Simulation summary

When Ho3TlS (Pnma) is calculated with r2SCAN+rVV10 (remark: 4f moments left out; the magnetic order is undecided), the net magnetic moment μ is 0.1 Bohr magnetons per atom.
We ran r2SCAN meta-GGA on TaNb5C4 (C2/m) and found that its net magnetic moment μ is 0.0 Bohr magnetons per atom.
When Pb2Ti3O8 (C2/m) is calculated with r2SCAN meta-GGA, the net magnetic moment μ is 0.0 Bohr magnetons per atom.
When alpha-BaCr2O7 is calculated with r2SCAN+U, the net magnetic moment μ is 0.0 Bohr magnetons per atom.